Simulation summary

1. amorphous SiO2 with 4.1 F per nm², etch step (*O)SiF3 + CH3F(g) → *OCH3 + SiF4(g) (CH3F breaking the last Si-O back bond; once the site has reacted with 2 HF), at the Si that starts bonded to F at 1.56, F at 1.57, F at 1.57 and O at 1.60 Å, whose 1.60 Å bond breaks, 1.45 nm² cell: transition-state theory on HSE06-D3(BJ)//r2SCAN+rVV10 with a ωB97M-V cluster correction (remark: r2SCAN+rVV10 missed its lab check on barriers; one patch of a glass that a learned potential made; one site of one small amorphous model; the surface is metastable, as it has a lower form) log₁₀ of the barrier-crossing rate (s⁻¹ per free site) from the gas phase at 25 °C and 1 Torr -43.1, log₁₀ of the barrier-crossing rate (s⁻¹ per free site) from the gas phase at 250 °C and 1 Torr -24.2, log₁₀ of the barrier-crossing rate (s⁻¹ per free site) from the gas phase at 600 °C and 1 Torr -14.0, base-10 logarithm of the first-order rate constant in s⁻¹ for reaction of the adsorbed reactant at 25 °C -38.3, base-10 logarithm of the first-order rate constant in s⁻¹ for reaction of the adsorbed reactant at 250 °C -17.6, base-10 logarithm of the first-order rate constant in s⁻¹ for reaction of the adsorbed reactant at 600 °C -6.5